Computed values

Crystal	System	Theory	Remark	Result
F on O's site in amorphous InGaZnO4 (cooled at 270 K/ps)	at an O site originally bonded to Ga at 1.82 Å, In at 2.14 Å, In at 2.32 Å, Fermi level at the conduction band minimum, against ½F2 and ½O2	r2SCAN	a learned potential made the glass; not checked against measurements; one site in one model; in a larger cell the conduction band may take its electrons	E^f (q = -1) 0.78 eV
adsorbed CCHCC on Ru(10$\bar{1}$1)	-	rev-vdW-DF2	this method missed its lab check	ΔE$_{form}$ (ref. CH$_{4}$(g) and H$_{2}$(g)) 4.12 eV